Computed values

When C$_{9}$H$_{7}$Sb$_{3}$ [P$\bar{1}$, no. 2] is calculated with r2SCAN+D3(BJ), the DOS within ~0.4 eV of E$_{F}$ is 0.115 states/eV per atom. When titanium boride (TiB$_{12}$) [Fm$\bar{3}$m, no. 225] is calculated with DFT (LDA), the DOS within ~0.4 eV of E$_{F}$ is 0.144 states/eV per atom. We ran SCAN on scandium dodecaboride [Fm$\bar{3}$m, no. 225] (at 3 GPa) and found that its DOS within ~0.4 eV of E$_{F}$ is 0.076 states/eV per atom. We ran DFT-HSE06 on Lu2Fe17 [R-3m] and found that its DOS within ~0.4 eV of E$_{F}$ is 0.334 states/eV per atom, its spin polarization ratio near the Fermi energy is -39.08 % and its largest single-site spin moment (m$_{max}$) is 3.003 μ_B. We ran DFT-HSE06 on intermetallic Sc$_{6}$IrCo$_{5}$ [Cmmm, no. 65] (+3% uniaxial strain along [001]) and found that its DOS within ~0.4 eV of E$_{F}$ is 0.324 states/eV per atom, its spin polarization ratio near the Fermi energy is -5.11 % and its largest single-site spin moment (m$_{max}$) is 1.381 μ_B. When TaMo3Se8 [P-6m2] (+1.6% biaxial strain in the (0001) plane) is calculated with DFT (LDA), the DOS within ~0.4 eV of E$_{F}$ is 0.199 states/eV per atom. When intermetallic CrMoPt$_{2}$Ni$_{12}$ [Cmmm, no. 65] (+4.5% shear strain between [001] and [010]) is calculated with DFT-PBEsol, the DOS within ~0.4 eV of E$_{F}$ is 1.419 states/eV per atom, the spin polarization ratio near the Fermi energy is 14.48 %, the largest single-site spin moment (m$_{max}$) is 1.546 μ_B, the elastic strain energy is 4.376 meV per atom and the shearing stress (τ) is 2.738 GPa. When ScHf$_{3}$C$_{2}$Te$_{2}$ [P$\bar{6}$m2, no. 187] is calculated with DFT-PBEsol, the DOS within ~0.4 eV of E$_{F}$ is 0.320 states/eV per atom and the ΔE relative to the P3m1 configuration is -0.712 meV per atom. When nickel gallium selenide (NiGaSe$_{2}$) [Fdd2, no. 43] is calculated with DFT-r2SCAN, the DOS within ~0.4 eV of E$_{F}$ is 0.712 states/eV per atom. We ran mBEEF on intermetallic Hf$_{8}$FeCoZn$_{2}$ [I4/mmm, no. 139] and found that its DOS within ~0.4 eV of E$_{F}$ is 0.637 states/eV per atom, its spin polarization ratio near the Fermi energy is -9.31 % and its largest single-site spin moment (m$_{max}$) is 1.349 μ_B. We ran HSEsol+SOC on intermetallic NbRu$_{5}$CoAl$_{5}$ [I$\bar{4}$m2, no. 119] and found that its DOS within ~0.4 eV of E$_{F}$ is 0.326 states/eV per atom. We ran rVV10 on niobium tungsten rhenium sulfide (Nb$_{2}$WReS$_{8}$) [Pm, no. 6] and found that its DOS within ~0.4 eV of E$_{F}$ is 0.294 states/eV per atom and its energy difference ΔE with respect to the Pmm2 arrangement having 0% dissimilar-atom pairs is -95.33 meV per atom. When molybdenum chromium ruthenium nitride (Mo$_{2}$CrRuN$_{4}$) [P$\bar{3}$m1, no. 164] (P-3m1 order with 18% unlike pairs) is calculated with optB86b-vdW, the DOS within ~0.4 eV of E$_{F}$ is 0.701 states/eV per atom. We ran DFT-r2SCAN on CoNi3Si4 [Pmc21] (-1.5% biaxial strain in the (001) plane) and found that its DOS within ~0.4 eV of E$_{F}$ is 0.263 states/eV per atom and its ⟨σ$_{∥}$⟩ (tension positive) is -4.104 GPa. When Cd$_{4}$Cu$_{2}$S$_{5}$O [C2/m, no. 12] (at 2.5 GPa) is calculated with v2-sregTM, the DOS within ~0.4 eV of E$_{F}$ is 0.191 states/eV per atom. We ran DFT-r2SCAN on zirconium cobalt germanide (ZrCoGe) [Pnma, no. 62] (+1% biaxial strain in the (001) plane, other dimensions held) and found that its DOS within ~0.4 eV of E$_{F}$ is 0.674 states/eV per atom, its elastic strain energy is 3.515 meV per atom and its ⟨σ$_{∥}$⟩ (tension positive) is 3.526 GPa.